First-principles data

Compound; Symmetry; System; Method; Remark; Energy measured from that of the R3 ordering with an unlike-pair fraction of 46% [meV atom⁻¹]
Mg2HfGeO6; R3; R3 order with 23% unlike pairs; rMS-RPBEl; doubtful: it includes the strain energy of another functional's geometry; 60.14